Simulation summary

At the r2SCAN+rVV10 level, Pt3P4 (Cc) shows a heat of formation of -0.66 eV per atom.

At the r2SCAN+U level, MnRhZrO5 (Cc) shows a heat of formation of -2.29 eV per atom.

According to r2SCAN+rVV10, BiAl3O6 (C2/m) has a heat of formation of -2.84 eV per atom.

According to r²SCAN, NiTi6N7 (I4/mmm) has a heat of formation of -1.65 eV per atom.

At the r2SCAN+U level, VO(OH) (Pc) shows a heat of formation of -2.00 eV per atom.

According to r²SCAN, In2IrO5 (C2/c) has a heat of formation of -1.40 eV per atom.

At the r2SCAN+U level, La4MgMo2O12 (P-1) shows a heat of formation of -3.12 eV per atom.

According to r²SCAN, Si4C2ON2 (Pnma) has a heat of formation of -1.05 eV per atom.

At the r²SCAN level, μ-phase Ta6Ni7 shows a heat of formation of -0.26 eV per atom.

At the r²SCAN level, NaLiCuOF2 (P21/c) shows a heat of formation of -2.24 eV per atom.

According to r²SCAN, Zr9C (P-3m1) has a heat of formation of -0.14 eV per atom.

At the r2SCAN+rVV10 level, ScTi3Sb4 (R-3m) shows a heat of formation of -0.64 eV per atom.